Computed values

Within GGA-PBEsol, the In3Al2NAs4 (010) surface in R3m (film thickness 4.0 Å) is found to have a surface energy per unit area of 0.45 J/m2.
Within PBE+D3(BJ), Mo3S4Se2 in Cm is found to have a mean atomic volume of 18.1 Å^3/atom.
Within GGA-PBE, the YNi2Ge2 (100) surface in I4/mmm (film thickness 4.1 Å) is found to have a surface energy per unit area of 1.34 J/m2.
As measured, Si (Fd-3m) has a work function of 4.85 eV (single crystal, (001) face, 2x1 reconstructed clean surface). Within DFT-LDA, the β-tin Si (001) surface in I41/amd (film thickness 4.6 Å) is found to have a work function φ of 3.98 eV.
Within GGA-PBE, GeSi3C3Sn in Pmm2 is found to have an a-axis length of 3.143 angstrom, a lattice constant b of 7.385 angstrom and a cell length c of 4.778 angstrom.
As measured, CaO (Fm-3m) has an electron affinity of 0.8 eV (approximate). Within PBE+D3(BJ), the rock-salt CaO (110) surface (film thickness 10.2 Å) is found to have a conduction band minimum below the vacuum level of 1.44 eV.
A substitutional bismuth impurity at the platinum site in a sheet of PtTe2 (1 of 12 replaced) was studied in SevenNet-l3i5 (machine-learned potential), where its substitutional energy equals 1.21 eV.
Within GGA-PBE, the (100) surface of GaAlN2 in Pmn21 (9.5 Å film) is found to have an ionization potential of 5.84 eV.